Crystal & Case & Method & Remark & Result \\
\hline
amorphous InGaZnO4 & In atom (bonded to 6 O; 3.02 Å from the defect) at interstitial H (charge +1; as a hydroxyl; nearest metals Ga at 2.5 Å, Zn at 2.5 Å, Zn at 2.7 Å, Ga at 2.8 Å and Ga at 3.0 Å) & LAK on r²SCAN geometries & such values missed their lab check, which had only other elements; a learned potential made the glass; includes a lasting rearrangement of the glass & indium-115 quadrupolar coupling C_Q 199 MHz \\
amorphous oxide with a metal composition of In:Ga:Zn = 10:1:1 & In atom (bonded to 7 O; to 6 O without the defect; 3.61 Å from the defect) at interstitial H (charge +1; as a hydroxyl; nearest metals In at 2.6 Å, In at 2.7 Å, In at 2.8 Å, Ga at 3.0 Å and In at 3.2 Å) & HSE06 on r²SCAN geometries & such values missed their lab check, which had only other elements; a learned potential made the glass & indium-115 quadrupolar coupling C_Q 155 MHz \\
glassy In2O3 & In atom (bonded to 5 O; to 6 O without the defect; 2.47 Å from the defect) at an O vacancy (charge +2; the missing O was bonded to 4 In; nearest metals In at 2.3 Å, In at 2.5 Å, In at 2.5 Å, In at 2.6 Å and In at 3.1 Å) & r2SCAN meta-GGA & such values missed their lab check, which had only other elements; a learned potential made the glass & indium-115 quadrupolar coupling C_Q 230 MHz; asymmetry parameter of the nuclear quadrupole interaction 0.34 \\
amorphous oxide with a metal composition of In:Ga:Zn = 3:1:1 & In atom (bonded to 5 O and 1 H; to 6 O without the defect; 1.91 Å from the defect) at an O vacancy holding one H (charge +1; as H on metal; the missing O was bonded to 2 In and 1 Ga; nearest metals Ga at 1.6 Å, In at 2.2 Å, In at 2.6 Å, In at 3.2 Å and In at 3.6 Å) & HSE06 on r²SCAN geometries & such values missed their lab check, which had only other elements; a learned potential made the glass & indium-115 quadrupolar coupling C_Q -95 MHz \\
amorphous oxide with a metal composition of In:Ga:Zn = 4:1:1 & In atom (bonded to 6 O; 3.57 Å from the defect) at interstitial H (charge +1; as a hydroxyl; nearest metals In at 2.6 Å, Zn at 2.6 Å, In at 2.7 Å, In at 2.8 Å and Ga at 3.2 Å) & HSE06 on r²SCAN geometries & such values missed their lab check, which had only other elements; a learned potential made the glass & indium-115 quadrupolar coupling C_Q 225 MHz \\